First-principles data

Formula	Symmetry	System	Functional	Remark	Result
SnSb2S2Te2	R-3m	-	LAK	doubtful: it includes the strain energy of another functional's geometry	energy of formation 0.0 eV/atom
In2Al2N3P	Cm	neutral P vacancy, 32-atom cell	DFT-r2SCAN	-	theoretical gap between filled and empty levels 0.000 eV